[r²SCAN] PdRuLaSi₂ (#119): density of states at the Fermi level = 0.51 per eV per atom